Task: estimate the DFT (r2SCAN) result for CmFe2AsN [Cmcm, #63].
Answer: net magnetic moment 6.8 μB per formula unit, saturation magnetization 1.09 T and spin polarization at EF -20 %

Q: What does DFT (r2SCAN) give for Cm6WO12 [R-3, #148]?
A: The net magnetic moment is 0.00 μB per formula unit.